Computed values

formula  space group  theory  volume [Å³ per atom]
InAlPAs  P3m1, trigonal  PBE+D3(BJ)  24